Within r²SCAN+rVV10 with HSE06 band edges, TiAl3(001) deposited on InP(100) (remark: this method failed a lab check: a barrier's change between two metals on one substrate) is found to have an electron barrier of 0.733 eV and a hole barrier of 0.649 eV. Within r²SCAN+rVV10 with HSE06 band edges, Fm-3m Pt(100) on Fm-3m NaCl(100) (remark: this method failed a lab check: a barrier's change between two metals on one substrate) is found to have an electron barrier of 2.43 eV and a hole barrier of 4.25 eV.